r²SCAN+rVV10 gives SiMe3Cl adsorbed on graphite(0001) (coverage 0.77 per nm², intact) an adsorbate net charge from Bader analysis of 0.00 e and an adsorbate-induced work function change of -0.23 eV.